Calculated properties

Cd$_5$STe$_4$ in I-4, shear strain of +3.38% between the [001] and [110] directions | Stillinger-Weber (force field) | lowest optical phonon at the zone centre (negative if imaginary): 73.03 cm⁻¹
hcp Au in P63/mmc | LDA | lowest optical phonon at the zone centre (negative if imaginary): 41.94 cm⁻¹
Ba$_2$LaSe$_6$Ta in R-3 | r2SCAN+D3(BJ) | lowest optical phonon at the zone centre (negative if imaginary): 32.01 cm⁻¹
CaLaNbO$_6$Zn in P1 | r2SCAN | lowest optical phonon at the zone centre (negative if imaginary): 55.75 cm⁻¹ | mean electronic relative permittivity: 4.699 | long-wavelength refractive index (mean over directions): 2.168
GeMg$_2$N$_4$Si in I-4 | PBEsol | lowest optical phonon at the zone centre (negative if imaginary): 264.5 cm⁻¹ | mean electronic relative permittivity: 4.802 | long-wavelength refractive index (mean over directions): 2.191 | birefringence (extraordinary less ordinary index): 0.081
AgAlS2 in C2/c | r2SCAN | lowest optical phonon at the zone centre (negative if imaginary): -39.04 cm⁻¹
lime (calcium oxide), +2% equibiaxial strain in (110), other strain components zero | PBEsol0 | lowest optical phonon at the zone centre (negative if imaginary): 246.9 cm⁻¹
AlHfNi$_6$ in P4/mmm | PET-OMat-S (machine-learned potential) | lowest optical phonon at the zone centre (negative if imaginary): 126.0 cm⁻¹